DFT results

crystal & symmetry & case & observed & functional & surface formation energy [J/m²] \\
\hline
orthorhombic AlOF(101) slab & #62 & - & - & r²SCAN+rVV10 & 1.22 \\
orthorhombic CuScSnS$_3$(130) slab & #36 & - & - & r2SCAN & 0.39 \\
orthorhombic Cu$_3$AsSe$_2$S$_2$(120) slab & #31 & - & - & r2SCAN & 0.24 \\
rhombohedral NiPtF$_6$(01-15) slab & #148 & - & - & r2SCAN & 0.76 \\
monoclinic AuGaTeSe(11-1) slab & #9 & - & - & r²SCAN+rVV10 & 0.50 \\
Al(110) slab & - & - & Al (fcc, Fm-3m): mean surface energy = 1.14 J/m² & r2SCAN & 1.14 \\
monoclinic AgZnInSe$_3$(51-2) slab & #8 & - & - & r2SCAN & 0.37 \\
monoclinic TeSe$_5$(110) slab & #5 & - & - & r²SCAN+rVV10 & 0.21 \\
Rb3BP2 & C2/c & (11-1) surface & - & r2SCAN & 0.22 \\
orthorhombic SrPdIn$_4$(100) slab & #63 & - & - & r2SCAN & 0.78 \\
Ti3SnO & Pm-3m & (211) surface & - & r2SCAN & 1.39 \\
tetragonal Fe$_6$CoSi(113) slab & #123 & - & - & r2SCAN & 2.43 \\